Computed values

## Cu3Mn(BrO3)6 [P-1]
r2SCAN meta-GGA results
K$_{0}$: 23 GPa